Ba$_{2}$InS$_{5}$Sc in Cmc2$_{1}$
functional: r2SCAN+rVV10
energy offset between the first and second valence bands: 0.00 eV

Ba2P7Br in P21/m
functional: r2SCAN+rVV10
energy offset between the first and second valence bands: 0.04 eV

CsPbI2F in P4/mmm
functional: r2SCAN+rVV10
energy offset between the first and second valence bands: 1.41 eV

CsKSiO3 in P-1
functional: r2SCAN meta-GGA
energy offset between the first and second valence bands: 0.12 eV

AgMoO$_{6}$P in P2$_{1}$/c
functional: r2SCAN meta-GGA
energy offset between the first and second valence bands: 0.00 eV

F$_{4}$MgTl$_{2}$ in I4/mmm
functional: r2SCAN meta-GGA
energy offset between the first and second valence bands: 0.00 eV

As$_{2}$F$_{7}$Rb in P1
functional: r2SCAN meta-GGA
energy offset between the first and second valence bands: 0.54 eV

Ca$_{3}$N$_{8}$ScTa$_{3}$ in R$\bar{3}$m
functional: r2SCAN meta-GGA
energy offset between the first and second valence bands: 0.00 eV

C$_{22}$H$_{28}$I$_{4}$N$_{4}$O$_{2}$PtS$_{2}$ in P$\bar{1}$
functional: r2SCAN+rVV10
energy offset between the first and second valence bands: 0.12 eV

CF$_{3}$InO$_{3}$S in P$\bar{1}$
functional: r2SCAN+rVV10
energy offset between the first and second valence bands: 0.00 eV

Cs4PdP2S8 in P-1
functional: r2SCAN+rVV10
energy offset between the first and second valence bands: 0.00 eV

C$_{5}$H$_{5}$ClN$_{2}$ in P2$_{1}$/c
functional: r2SCAN+rVV10
energy offset between the first and second valence bands: 0.05 eV

CdK$_{2}$SSe in P2$_{1}$/m
functional: r2SCAN+rVV10
energy offset between the first and second valence bands: 0.00 eV

Cd$_{2}$PbSb$_{2}$ in P$\bar{3}$m1
functional: r2SCAN+rVV10
energy offset between the first and second valence bands: 0.06 eV

Cs3La2YO6 in C2/m
functional: r2SCAN meta-GGA
energy offset between the first and second valence bands: 0.02 eV

AlSe$_{3}$Y in Pm
functional: r2SCAN+rVV10
energy offset between the first and second valence bands: 0.01 eV

C$_{5}$H$_{6}$BrNO$_{4}$S in P2$_{1}$/c
functional: r2SCAN+rVV10
energy offset between the first and second valence bands: 0.00 eV

CoH$_{5}$Rb$_{2}$ in P4/mmm
functional: r2SCAN meta-GGA
energy offset between the first and second valence bands: 0.00 eV

Bi$_{2}$Li$_{2}$NaY in P$\bar{3}$m1
functional: r2SCAN meta-GGA
energy offset between the first and second valence bands: 0.37 eV

SrHAsO4 in P2/c
functional: r2SCAN meta-GGA
energy offset between the first and second valence bands: 0.00 eV

Ca$_{2}$Cs$_{3}$PaSe$_{6}$ in C2/m
functional: r2SCAN+rVV10
energy offset between the first and second valence bands: 0.03 eV

F$_{6}$Rb$_{2}$ScTl in R$\bar{3}$
functional: r2SCAN meta-GGA
energy offset between the first and second valence bands: 1.64 eV

LiSeH·H$_{2}$O in C2/m
functional: r2SCAN+rVV10
energy offset between the first and second valence bands: 0.15 eV

Ag$_{3}$F$_{4}$K in Pm$\bar{3}$n
functional: r2SCAN meta-GGA
energy offset between the first and second valence bands: 0.00 eV

HgO$_{7}$P$_{2}$Pd in C2/c
functional: r2SCAN meta-GGA
energy offset between the first and second valence bands: 0.00 eV

B$_{8}$O in Pm
functional: r2SCAN meta-GGA
energy offset between the first and second valence bands: 0.59 eV

Br$_{8}$Cs$_{6}$Pb in R$\bar{3}$
functional: r2SCAN+rVV10
energy offset between the first and second valence bands: 0.26 eV

CuAuNb2S4 in P-3m1
functional: r2SCAN meta-GGA
energy offset between the first and second valence bands: 0.00 eV

Cs4K3LiBr8 in R-3m
functional: r2SCAN+rVV10
energy offset between the first and second valence bands: 0.00 eV

AlKS$_{2}$ in C2/c
functional: r2SCAN+rVV10
energy offset between the first and second valence bands: 0.34 eV

BeFeSi in Fdd2
functional: r2SCAN meta-GGA
energy offset between the first and second valence bands: 0.00 eV

Ca2YNbO6 in Pc
functional: r2SCAN meta-GGA
energy offset between the first and second valence bands: 0.00 eV